hexagonal Cl<sub>2</sub>GdH in P6<sub>3</sub>/mmc was studied in r2SCAN+rVV10, where its interlayer slip barrier per unit area equals 1.14 meV/Å².

Within RPBE, orthorhombic Se<sub>3</sub>Sn<sub>2</sub>Tl (010) in Immm is found to have a vacuum work function of 4.48 eV.

tetragonal Cs<sub>3</sub>O<sub>8</sub>Ta in I-42m was studied in DFT-HSE06, where its formation energy from the elements equals -1.43 eV/atom.

rhombohedral Bi<sub>2</sub>MnTe<sub>4</sub> in R-3m was studied in vdW-DF-cx, where its ρ<sub>calc</sub> equals 7.58 g/cm³ and its formation energy with respect to competing phases equals 35 meV/atom.

Within r2SCAN, against HSE06's band edges, a platinum dopant on an aluminum site (PtAl) in rhombohedral AlAsGaP in R3m is found to have a donor ionization energy of 1.45 eV, an energy of the defect's acceptor level (E<sub>VBM</sub> = 0) of 1.11 eV and a deepest defect level measured from the nearest band edge of 0.98 eV.

orthorhombic Cu<sub>4</sub>Ge<sub>4</sub>Zr<sub>3</sub> in Immm was studied in DFT-r2SCAN, where its volume equals 15.7 A^3/atom.

rhombohedral OSc<sub>2</sub>Sr in R-3m was studied in DFT-r2SCAN, where its net magnetization equals 0.00 Bohr magnetons per atom.

monoclinic C<sub>30</sub>FNb<sub>6</sub>Zr<sub>30</sub> in Cm (non-spin-polarized) was studied in DFT-r2SCAN, where its ρ<sub>calc</sub> equals 6.65 g/cm³, its E<sub>coh</sub> equals 7.49 eV/atom and its Fermi-level density of states equals 0.312 per eV per atom.

Within DFT-r2SCAN, Er2PtS in Cmcm (remark: 4f moments left out) is found to have a net magnetization of 0.00 Bohr magnetons per atom.

orthorhombic N<sub>4</sub>Sc<sub>2</sub>Zr<sub>3</sub> in Immm was studied in DFT-r2SCAN, where its net magnetization equals 0.00 Bohr magnetons per atom.

orthorhombic In<sub>3</sub>N<sub>2</sub>Zr<sub>7</sub> in Cmmm was studied in DFT-r2SCAN, where its incompressibility equals 131 GPa.

The (103) surface of PrNi5B2 in Immm was studied in DFT-r2SCAN (remark: on (103), next to Ni), where its r²SCAN barrier height ΔE‡ for dissociating adsorbed CH<sub>4</sub> equals 0.81 eV, its r2SCAN CH<sub>4</sub>(g) dissociative chemisorption barrier equals 0.54 eV and its energy of the CH<sub>4</sub> dissociation transition state with the r2SCAN functional equals 0.54 eV.

CsCl-type PdY (211) was studied in DFT-r2SCAN, where its vacuum work function equals 3.07 eV.

Within DFT-r2SCAN, orthorhombic Cd<sub>2</sub>MgNi<sub>2</sub>Tb<sub>2</sub> in Cmmm is found to have a ρ<sub>calc</sub> of 7.90 g/cm³, a formation energy with respect to competing phases of 28 meV/atom and a Fermi-level density of states of 0.59 per eV per atom.

Within r2SCAN+rVV10, hexagonal LiO<sub>2</sub>Ta in P6<sub>3</sub>/mmc is found to have a calculated band gap of 2.14 eV.

Within DFT-r2SCAN, tetragonal Au<sub>3</sub>LiSc<sub>2</sub> in P4/mmm is found to have a surface energy for the energetically favored orientation and termination of 0.47 J/m^2 and a work function of the most stable termination of the lowest-energy surface of 2.70 eV.

orthorhombic Al<sub>2</sub>S<sub>4</sub>Sn in Cccm was studied in DFT-HSE06, where its calculated minimum vertical gap between the valence and conduction bands equals 2.60 eV.

Within DFT-r2SCAN, rhombohedral B<sub>6</sub>HoO<sub>18</sub>ScSr<sub>6</sub> in R-3 is found to have a formation energy from the elements of -3.20 eV/atom.

tetragonal B<sub>4</sub>Th in P4/mbm was studied in DFT-r2SCAN, where its ρ<sub>calc</sub> equals 8.42 g/cm³, its formation energy with respect to competing phases equals -137 meV/atom, its E<sub>coh</sub> equals 6.79 eV/atom and its Fermi-level density of states equals 0.21 per eV per atom. Measurements on B4Th (P4/mbm) find a density of 8.45 g/cm³ (B4Th type, theoretical, from lattice) and a cohesive energy of 6.38 eV per atom (tetragonal, atomization energy from thermochemical data at 298 K).

Within DFT-PBEsol, the (021) surface of NbPt3 in Pmmn is found to have a surface energy σ of 2.31 J/m^2.

monoclinic NbSe<sub>4</sub>Zr in P2/m was studied in r2SCAN+rVV10, where its shear modulus G equals 28 GPa and its Young's modulus equals 68 GPa.

monoclinic Ac<sub>2</sub>O<sub>6</sub>Ru in P2<sub>1</sub>/c was studied in DFT-r2SCAN, where its shear modulus G equals 34 GPa and its Young's modulus equals 89 GPa.

orthorhombic Al<sub>5</sub>HfRh<sub>6</sub> in Cmmm was studied in DFT-r2SCAN, where its net magnetization equals 0.00 Bohr magnetons per atom.

monoclinic SScSe in C2/m was studied in r2SCAN+rVV10, where its volume equals 21.2 A^3/atom.

Within DFT-r2SCAN, orthorhombic Al<sub>4</sub>La<sub>3</sub>Pd<sub>4</sub> in Immm is found to have a formation energy from the elements of -0.88 eV/atom.

tetragonal GeSi<sub>2</sub>Ta<sub>5</sub> (211) in I4/mcm was studied in DFT-r2SCAN, where its surface energy σ equals 2.65 J/m^2.

Within DFT-r2SCAN, tetragonal CoGa<sub>4</sub>Ge<sub>2</sub>Lu<sub>2</sub> (101) in I4/mmm (non-spin-polarized) is found to have a surface energy σ of 1.26 J/m^2.

monoclinic C<sub>6</sub>NbZr<sub>5</sub> in C2/m was studied in DFT-r2SCAN, where its formation energy from the elements equals -0.96 eV/atom.

Within RPBE, the (010) surface of Ca3Pt4ZnAl6 in Immm is found to have a N adsorption energy (RPBE) of -1.17 eV.

Within DFT-r2SCAN, rhombohedral In<sub>2</sub>ScSe<sub>4</sub> in R-3m is found to have an interlayer slip barrier per unit area of 1.11 meV/Å² and an interlayer sliding barrier (at the harder gap if there are two) of 1.11 meV/Å².

Within DFT-r2SCAN, LuWO4 in P2/c is found to have a ρ<sub>calc</sub> of 9.96 g/cm³, a formation energy with respect to competing phases of 72 meV/atom and an E<sub>coh</sub> of 6.86 eV/atom.

B6C in R-3m was studied in DFT-r2SCAN, where its ρ<sub>calc</sub> equals 2.36 g/cm³, its formation energy with respect to competing phases equals 54 meV/atom, its E<sub>coh</sub> equals 6.44 eV/atom and its Fermi-level density of states equals 0.08 per eV per atom.